Calculated properties

When Sc at the Ga position paired with a H interstitial defect (Sc$_{Ga}$–H$_{i}$) in hexagonal GaN is calculated with HSE06 (remark: shallow levels aren't counted), the upper limit of the stable charge-state range is 1 e and the lowest stable charge state is -1 e. When substitutional Ge paired with substitutional O (Ge$_{C}$–O$_{C}$) in C in Fd$\bar{3}$m, No. 227 is calculated with HSE06 (remark: shallow levels aren't counted), the upper limit of the stable charge-state range is 2 e and the lowest stable charge state is -2 e. We ran HSE06 on Ca at the Zr position paired with Hf at the Zr position (Ca$_{Zr}$–Hf$_{Zr}$) in monoclinic ZrO$_{2}$ (remark: the host may rearrange around Ca_Zr–Hf_Zr(0); shallow levels aren't counted) and found that its upper limit of the stable charge-state range is 0 e. When N at the O position paired with the Ga self-interstitial (N$_{O}$–Ga$_{i}$) in beta-Ga$_{2}$O$_{3}$ in C2/m, No. 12 is calculated with HSE06 (remark: N_O–Ga_i(+4) may not be converged; shallow levels aren't counted), the upper limit of the stable charge-state range is 4 e. We ran HSE06 on Hf at the Si position (Hf$_{Si}$) in β-Si$_{3}$N$_{4}$ in P6$_{3}$/m, No. 176 (remark: shallow levels aren't counted) and found that its upper limit of the stable charge-state range is 0 e. We ran HSE06 on O at the P position paired with Si at the In position (O$_{P}$–Si$_{In}$) in zinc-blende InP in F$\bar{4}$3m, No. 216 (remark: shallow levels aren't counted) and found that its upper limit of the stable charge-state range is 2 e and its lowest stable charge state is 0 e. When B at the C position paired with F at the C position (B$_{C}$–F$_{C}$) in 4H-SiC is calculated with HSE06 (remark: shallow levels aren't counted), the upper limit of the stable charge-state range is 2 e and the lowest stable charge state is 0 e. We ran HSE06 on Mg at the Al position paired with an Al vacancy defect (Mg$_{Al}$–v$_{Al}$) in wurtzite AlN in P6$_{3}$mc, No. 186 (remark: Mg_Al–v_Al(+2) can rearrange into a lower defect; the host may rearrange around Mg_Al–v_Al(+2); Mg_Al–v_Al can rearrange into a lower defect; shallow levels aren't counted) and found that its upper limit of the stable charge-state range is 2 e.